Simulation summary

## Si (space group Fd-3m), recoiling Si atom, bonded to 4 Si, 144-atom cell at 0 K, kicked along [-0.33 -0.95 -1], 49° from pointing at a bonded neighbour, on a line that passes 0.9 Å from the Si atom 3.7 Å ahead, one trajectory after a recoil of 11.9 eV
r2SCAN molecular dynamics results
remark: from the last frame, without relaxing
final number of silicon vacancies (V_Si): 1
final N_int + N_off-site + N_antisite: 1
number of replacement atoms (excluding antisites): 1
final PKA displacement: 4.8 Å